Computed values

Within r2SCAN meta-GGA, a Bi–N defect pair (Bi_Si–N_i) in elemental silicon (Si) (charge 0, Cs symmetry, local vibrational mode: the 3rd highest of 3, mostly of atoms other than the defect's N) is found to have a share of the mode's kinetic energy (on a Si 1.76 Å from the defect's N) of 0.44, a share of the mode's kinetic energy (on a Si 1.71 Å from the defect's N) of 0.23, a share of the mode's kinetic energy (on a Si 1.74 Å from the defect's N) of 0.20 and a share of the mode's kinetic energy (on the defect's N) of 0.04.